HSE predicts that the (001) surface plane of monoclinic Ba2Li3N4Ta (C2/c, monoclinic) (thickness t = 14.4 Å) has a surface energy σ of 0.89 J/m2.
mBEEF gives Pb substituting for In (site 5 of 7) in In7P6Sb (Cm) (1 in 21) (remark: doubtful) a total spin moment per cell of 0.250 μ_B and a largest on-site spin moment of 0.034 μ_B.